Calculated properties

[LDA] AlB₃N₄, two-dimensional (2D) nanosheet: ionisation energy = 5.89 eV
[HSEsol] SnSiO₄ (I4̄, #82), (100) slab, 10.5 Å thick film: ionisation energy = 9.29 eV
[PBE] CuTe₂Br (P2₁/c, #14), (010) slab, 9.6 Å thick film: ionisation energy = 5.42 eV
[rSCAN] Ga₄Te₂SeS, two-dimensional (2D) nanosheet (remark: doubtful): ionisation energy = 5.88 eV
[HSE06@PBE] 2H-GaS, two-dimensional (2D) nanosheet, 1-layer-thick film: ionisation energy = 6.72 eV [experimental value: GaS (P63/mmc): ionisation energy 6.5 eV]
[LDA] Ga3P2As (P3m1), (11-20) surface, 3.9 Å film: ionisation energy = 5.60 eV
[WC] Li2TaNbN4 (C2/m), (010) surface, 6.1 Å film: ionisation energy = 4.27 eV
[r2SCAN] zincblende InSb, (110) slab, 6.9 Å thick film: ionisation energy = 4.80 eV [experimental value: ionisation energy 4.77 eV (single crystal, (110) face, 300 K, p-type, 5e14 cm-3, photoelectric emission)]